Simulation summary

DFT-PBEsol predicts that monoclinic ordered Cd0.75Hg0.25Te (space group No. 7) has a formation energy from the elements of -0.32 eV/atom.
DFT (LDA) gives cubic V3NiN (space group No. 221) a formation energy from the elements of -0.69 eV/atom.